Computed values

## amorphous In-Ga-Zn oxide (In:Ga:Zn = 1:3:6), O atom (bonded to 4 Zn; 2.52 Å from the defect) at an O vacancy (charge 0; the missing O was bonded to 1 Ga and 2 Zn; nearest metals Zn at 1.3 Å, Ga at 1.6 Å, Ga at 2.8 Å, Zn at 2.9 Å and Zn at 3.4 Å)
DFT (r2SCAN) results
remark: such values missed their lab check; a learned potential made the glass
quadrupole coupling C_Q of ¹⁷O: 2.24 MHz
field-gradient asymmetry η: 0.80

## zinc and zirconium co-doped AlN, hexagonal BN-like polymorph with planarity enforced, 8.33% and 8.33% of cation sites respectively, clamped to the wurtzite phase's (0001) plane at -2% biaxial strain, one quasi-random Al40Zn4Zr4N48 cell
DFT (LDA) results
remark: not checked against measurements
lattice constant a: 3.084 Å
lattice constant c: 4.613 Å

## monoclinic Ga₂O₃, Zn at an interstitial site (Znᵢ), charge +2
hybrid DFT (HSE06) results
distance from Zn to O (the nearest O): 1.84 Å
stretching force constant between Zn and O (the nearest O): 14.7 eV/Å²
distance from Zn to O (the 2nd to 3rd nearest O): 1.92 Å
stretching force constant between Zn and O (the 2nd to 3rd nearest O): 8.8 eV/Å²
distance from Zn to O (the 4th nearest O): 2.23 Å
stretching force constant between Zn and O (the 4th nearest O): 0.7 eV/Å²

## cubic SiC (3C, F-43m) with 3.12% of the silicon atoms replaced by manganese (1.5×10²¹ cm⁻³), periodic array of neutral dopants, at the undoped r2SCAN lattice, no spin-orbit coupling
DFT (r2SCAN) results
remark: not checked against measurements; one dopant per cell can't show mixed charge states
number of free carriers per dopant in the host's bands: 0.00

## orthorhombic HfO₂ (Pca2₁), Mg–Mg defect pair (Mg_Hf–Mg_Hf), charge -1, spin 1/2, about C1 symmetry, nucleus: O with 3 Hf at 2.12 to 2.21 Å and 1 Mg at 2.16 Å, 2.99 Å from the atom with the most spin
hybrid DFT (HSE06) results
remark: this charge is never the stable one; the electron may be partly the host's own
net p spin on the atom (in its PAW sphere): 0.017 electrons

## amorphous phase of Zn₂SiO₄, reaction Si-O + NH3 → Si-NH2 + H-O of one molecule with one Si-O bond, at one 1.64 Å bond picked as typical, with the attacked Si bonded to 4 O, and the leaving O to 1 Si and 2 Zn at angles of 121° and 125° to the bond
transition-state theory on r2SCAN+rVV10 results
remark: not checked against measurements; a learned potential made the glass; other bonds change too; the search is unsure in glasses with a metal; the highest of 2 saddles; rough, as the saddle's unstable mode wasn't resolved; a higher saddle may lie on the way; no tunnelling or back reaction
log10 of the rate per bond in s⁻¹ (in equilibrium with the gas at 1 bar, 400 °C): -12.3
log10 of the rate per bond in s⁻¹ (in equilibrium with the gas at 1 bar, 900 °C): -5.1

## cubic Al (Fm3̄m), Al-site Ti impurity at the 60° dislocation (b = 1/2⟨110⟩), Burgers vector 1/2⟨110⟩, line along ⟨110⟩, glide plane (111), one defect per 8.5 Å of line
r2SCAN on PBEsol geometries results
remark: this method missed its lab check; only the best place tried, as it's hardly bound or is repelled
binding energy to the dislocation (positive if they attract): 0.01 eV

## excess helium atom in a-Ta₄N₅, in one cell, at the highest saddle of the easiest endless path, with nearby atoms Ta 1.88, N 2.10, Ta 2.11, Ta 2.28 Å away, without zero-point energy
PBEsol on rescaled r2SCAN geometries results
remark: not checked against measurements; for H in metallic glasses such barriers are mostly above the measured ones; a learned potential made the glass
activation energy of permeation (per atom, from He gas): 3.85 eV
activation energy of diffusion: 3.21 eV

## amorphous In-Ga-Zn oxide (In:Ga:Zn = 2:1:2), In atom (bonded to 5 O; 3.76 Å from the defect) at an O vacancy holding one H (charge -1; as H on metal; the missing O was bonded to 3 In and 1 Ga; nearest metals Ga at 1.8 Å, In at 2.2 Å, In at 2.4 Å, In at 2.5 Å and Ga at 3.4 Å)
LAK on r2SCAN geometries results
remark: such values missed their lab check, which had only other elements; a learned potential made the glass; it may ionize in a larger cell; metals trap two of the electrons, and in HSE06 such forms are almost never as stable as charge +1
quadrupole coupling C_Q of ¹¹⁵In: -198 MHz

## amorphous Ga-Zn-O with Ga:Zn = 1:1, O atom (bonded to 2 Ga and 1 Zn; 3.68 Å from the defect) at an O vacancy (charge 0; the missing O was bonded to 2 Ga and 1 Zn; nearest metals Ga at 1.7 Å, Zn at 1.9 Å, Ga at 2.9 Å, Ga at 3.0 Å and Ga at 3.6 Å)
DFT (r2SCAN) results
remark: such values missed their lab check; a learned potential made the glass; includes a lasting rearrangement of the glass
quadrupole coupling C_Q of ¹⁷O: 5.83 MHz
field-gradient asymmetry η: 0.18

## reaction CoCp(CO)2* → Co(cyclo[CCHCHCHCH])(CO)2* + H* on Co/Si-terminated CoSi(100) precovered with 15.4 H per nm², 1.56 nm² cell
harmonic transition-state theory on RPBE//rev-vdW-DF2 results
remark: the barrier may be too high, as the path starts above the reactants' lowest state; may be too fast, as any rise to the separated fragments isn't counted; the reactant is unbound in this method, so this means little
log10 of the forward rate constant in s⁻¹ (200 °C): 4.8
log10 of the forward rate constant in s⁻¹ (300 °C): 6.1
log10 of the forward rate constant in s⁻¹ (400 °C): 7.1

## amorphous In-Ga-O with In:Ga = 1:2, O atom (bonded to 1 In and 3 Ga; 2.69 Å from the defect) at interstitial H (charge -1; as a hydroxyl; nearest metals Ga at 2.5 Å, Ga at 2.5 Å, Ga at 2.5 Å, Ga at 2.6 Å and In at 2.8 Å)
DFT (r2SCAN) results
remark: not checked against measurements; a learned potential made the glass; metals trap two of the electrons, and in HSE06 such forms are almost never as stable as charge +1; includes a lasting rearrangement of the glass; without the cell's charged background, about 0.2 eV higher per unit of positive charge; with the core hole its sign may differ
initial-state O 1s binding-energy shift (relative to its element's mean in the defect-free film): 1.07 eV
initial-state O 1s binding-energy shift (relative to the same atom without the defect): 0.02 eV

## 4H-SiC, Si–vacancy defect pair (Si_C–V_C), on the quasi-cubic site of C and the quasi-cubic site of C, net spin 0 μB at charge +2 and 1 μB at charge +1
DD-r2SCAN results
remark: such barriers missed their lab check, and real ones can be far lower
Marcus capture barrier (electron capture at charge +2): 1.26 eV
classical capture barrier from the configuration-coordinate curves (hole capture at charge +1): 0.38 eV
Marcus capture barrier (hole capture at charge +1): 0.27 eV

## HCHO* → HCO* + H* on ethylbenzene-precovered Ru(0001) (1.3 molecules/nm²), 1.59 nm² cell, PhEt: ethylbenzene
harmonic transition-state theory on optB88-vdW//rev-vdW-DF2 results
remark: the same calculation in rev-vdW-DF2 missed its lab check on clean surfaces' barriers; any barrier to entering the layer is left out
log10 of the reaction probability per collision from the gas (300 °C, if the layer doesn't block it): 0.0

## AlN (F-43m), in tension along [110], other stresses relaxed
HSE06 on r2SCAN geometries results
remark: the same calculation in r2SCAN missed its lab check
ideal tensile strength (estimated at r2SCAN's peak strain): 31.2 GPa

## Cl-covered Ge(100) at 9.4 Cl atoms/nm², starting from the clean p(2×2) buckled-dimer surface, 1.28 nm² cell
rev-vdW-DF2//r2SCAN+rVV10 results
remark: a rebuilt layer, which a real surface needn't reach; r2SCAN+rVV10 missed its lab check on level shifts
shift of the vacuum level from the unmodified surface (against the potential deep in the slab): 1.51 eV